{"compound": "Cu2HgSiTeS3", "space_group": "Cm", "method": "AMSET without the carriers' screening of phonons (r2SCAN's bands fitted to HSE06's, with spin-orbit coupling)", "AMSET power factor at 600 K and optimal electron doping along the most favourable axis [μW/(cm K²)]": 10.8, "electrical conductivity σ calculated with AMSET for 10¹⁹ cm⁻³ electron doping at 600 K [S/cm]": 89, "electron mobility at n = 10¹⁹ cm⁻³ and 600 K (AMSET) [cm2/V·s]": 56}
{"compound": "monoclinic AgCdAlTe3", "space_group": "Cm", "method": "AMSET without the carriers' screening of phonons (r2SCAN's bands fitted to HSE06's, with spin-orbit coupling)", "AMSET power factor at 600 K and optimal electron doping along the most favourable axis [μW/(cm K²)]": 11.2, "electrical conductivity σ calculated with AMSET for 10¹⁹ cm⁻³ electron doping at 600 K [S/cm]": 177, "electron mobility at n = 10¹⁹ cm⁻³ and 600 K (AMSET) [cm2/V·s]": 111}